First-principles data

orthorhombic Nb<sub>2</sub>HfP (No. 63), Zr replacing Hf (Zr<sub>Hf</sub>), 1 in 6; AM05 (remark: doubtful: it includes the strain energy of another functional's geometry); substitution energy -0.06 eV
monoclinic NbTi<sub>3</sub>Zr<sub>2</sub>N<sub>6</sub> (No. 6), neutral Zr vacancy (V<sub>Zr</sub>) (site 2 of 2), 24-atom cell, from the pure elements; PET-OMat-S (machine-learned potential); formation energy 3.06 eV
Rh4PtAl5 (P4/mmm), (110) surface, 6.2 Å film; r2SCAN meta-GGA; density of states within about 0.2 eV of the Fermi level 0.414 states/eV per atom
cubic CuNiMg<sub>2</sub> (No. 225); SCAN+rVV10; density of states within about 0.4 eV of the Fermi level 0.435 states/eV per atom
trigonal La<sub>2</sub>GeI<sub>2</sub> (No. 164); HISS; calculated band gap 0.77 eV
orthorhombic Ni<sub>3</sub>Co<sub>2</sub>Si<sub>10</sub> (No. 71); WC; density of states within about 0.4 eV of the Fermi level 0.174 states/eV per atom
orthorhombic SnSrS<sub>2</sub> (100) surface (No. 31), 10.4 Å film; HISS; calculated band gap 1.11 eV
trigonal SnPdF<sub>6</sub> (No. 163), Bi replacing Pd (Bi<sub>Pd</sub>), 25% Bi; r2SCAN meta-GGA (remark: doubtful: the average over energy may be far from the value at the Fermi level itself, and can even change the other way); density of states within about 0.4 eV of the Fermi level 0.485 states/eV per atom